First-principles data

1. clean (110) facet of W, reaction Al(iBu)3 → Al(iBu)2* + iBu* (Al(iBu)3 = triisobutylaluminium), 1.48 nm² of surface per supercell: rev-vdW-DF2//r2SCAN+rVV10 (remark: r2SCAN+rVV10 missed its lab check on barriers) activation barrier relative to the adsorbed state 0.00 eV, ΔE‡ relative to the separated reactants -2.59 eV
2. adsorbed CH₃CH₂CHC on the Ru/Si-terminated (110) surface of CsCl-type RuSi: optB88-vdW//rev-vdW-DF2 (remark: the same calculation in rev-vdW-DF2 missed its lab check) formation energy referenced to gas-phase CH₄ and H₂ 3.17 eV